tetragonal TiCuAl5 [#123] / PET-OMat-S (machine-learned potential) (remark: without LO-TO splitting) / highest-frequency Γ mode without LO–TO splitting: 336 cm⁻¹
monoclinic LuInO3 [#11] / r²SCAN (remark: without LO-TO splitting) / highest-frequency Γ mode without LO–TO splitting: 627 cm⁻¹